Simulation summary

HSE run on Al5GaP5As [P1] finished: B_0 = 88 GPa
PBEsol+D3(BJ) run on Rb4BeP2, (11-20) film, film thickness ~9 Å, plane indexed on the ordered lattice, Sn replacing the outermost Be atoms finished: electron affinity = 2.50 eV